When the etch step (*O)2SiCl2 + Cl2(g) → (*O)SiCl3 + *OCl (Cl2 breaking the Si-O back bond; once the site has reacted with 1 HCl) on (101) surface of α-cristobalite SiO₂ with a single-silanol density of 4.9 nm⁻² (simulation cell of 1.63 nm²) is calculated with r2SCAN+rVV10 (remark: not checked against measurements), the E_ads of the reactant (negative if bound) is -0.39 eV and the E_rxn (product minus isolated reactants) is 1.21 eV.

When the etch step (*Si)2(*SiH)Si(NH2) + HCl(g) → (*Si)2(*SiH)SiCl + NH3(g) (HCl replacing NH2) on slab of Si(100)-(2×1) with one NH₂ and one H bonded to every dimer, NH₂ lining one side of the row and H the other (simulation cell of 1.18 nm²) is calculated with HSE06-D3(BJ)//r2SCAN+rVV10 with a ωB97M-V cluster correction (remark: not checked against measurements; a proton is already shared or passed in the adsorbed state), the E_ads of the reactant (negative if bound) is -0.81 eV.

When the etch step (*N)2(*NH)HfF + HF(g) → (*N)2HfF2···*NH2 (HF adding across the Hf-N back bond (to *NH); Hf in place of the reacting Si atom; the site also has a dative bond to *NH) on (0001)-oriented β-Si₃N₄ covered by NH₂ and NH species at respective areal densities of 6.0 and 6.0 per nm² (simulation cell of 1.50 nm²) is calculated with HSE06-D3(BJ)//r2SCAN+rVV10 with a ωB97M-V cluster correction (remark: not checked against measurements), the E_ads of the reactant (negative if bound) is -0.67 eV and the E_rxn (product minus isolated reactants) is -1.65 eV.

We ran rev-vdW-DF2//r2SCAN+rVV10 on the etch step (*Ge)SiF3 + H2O(g) → *GeH + SiF3(OH)(g) (H2O breaking the last Si-Ge back bond) on H/Ge(111) at a coverage of one H on every top-layer Ge atom (simulation cell of 1.25 nm²) (remark: not checked against measurements) and found that its E_ads of the reactant (negative if bound) is -0.17 eV, its E(separated products) − E(separated reactants) is -0.60 eV, its final-state energy relative to the separated reactants (products still adsorbed) is -0.83 eV and its E_des of the gaseous product is 0.23 eV.